Si dangling bond (backed by three Si) with added S near the interface of SiO2 on Si0.75Ge0.25(001) strained to Si, 0.8 Å deep in Si$_{0.75}$Ge$_{0.25}$, measured from interface 2 by HSE06 (remark: one site in one model; the site was built around H, so may be tight; a lower structure may be missing; the passivant also bonds to other atoms; the defect moves or rebonds away from this site; not checked against measurements) -> binding energy (positive if bound) relative to a free S atom (charge +1 before and after) 4.31 eV, binding energy (positive if bound) relative to a free S atom (Fermi level at the VBM of Si0.75Ge0.25) 4.00 eV
V_O with added S near the a-SiO$_2$/a-InGaZnO$_4$ interface, 0.7 Å into the a-InGaZnO$_4$ from interface 2 by HISS (remark: one site in one model; a lower structure may be missing; not checked against measurements) -> binding energy (positive if bound) relative to a free S atom (charge +2 before and after) 1.91 eV, binding energy (positive if bound) relative to a free S atom (Fermi level at the VBM of amorphous InGaZnO4) 1.91 eV, binding energy (positive if bound) relative to a free S atom (Fermi level at mid-gap of amorphous InGaZnO4) 1.91 eV, binding energy (positive if bound) relative to a free S atom (Fermi level at the CBM of amorphous InGaZnO4) 4.05 eV